Simulation summary

Task: estimate the HSE06 result for CaCuPtO$_4$ in Imma, #74.
Answer: calculated largest spacing between adjacent energy levels near the Fermi level 2.842 eV, calculated E$_{LUMO}$ − E$_{HOMO}$ 2.842 eV and max. atomic spin moment m$_s$ 0.708 Bohr magnetons

Q: What does r2SCAN give for MgZn$_6$S$_6$Se in R3m, #160?
A: The calculated largest spacing between adjacent energy levels near the Fermi level is 2.188 eV and the calculated E$_{LUMO}$ − E$_{HOMO}$ is 2.188 eV.

Q: What does optB86b-vdW give for the (110) surface of Ba2SeTe in P4/mmm (13.5 Å film) (remark: doubtful: it includes the strain energy of another functional's geometry)?
A: The surface formation energy is 0.4 J m-2.

Q: What does r2SCAN give for the CrPd$_2$Au$_6$ (010) surface in C2/m, #12 (4.0-Å-thick slab) (remark: not the ground state)?
A: The density of states N(E) averaged over approximately E$_F$ ± 0.2 eV is 0.609 states/eV per atom, the spin polarisation in the vicinity of the Fermi level is 39.22 % and the max. atomic spin moment m$_s$ is 3.930 Bohr magnetons.

Q: What does optB88-vdW give for neutral antisite Ni on the Zr sublattice in ZrNiInSe$_3$ in Cmcm, #63 (supercell size: 36 atoms)?
A: The density of states N(E) averaged over approximately E$_F$ ± 0.4 eV is 0.659 states/eV per atom.

Task: estimate the r2SCAN result for a neutral Ge vacancy (10-fold site) in BaRh$_6$Ge$_4$ in P$\bar{6}$m2, #187 (33-atom simulation cell, with respect to the elemental phases).
Answer: formation energy 3.1 eV

Task: estimate the r2SCAN result for a neutral Li vacancy (site 2 of 3) in Li5HF4 in R-3m (40-atom cell, from the pure elements).
Answer: formation energy 4.1 eV

Q: What does HSE06 give for Rb2PdF3Br in Amm2?
A: The calculated E$_{LUMO}$ − E$_{HOMO}$ is 3.159 eV.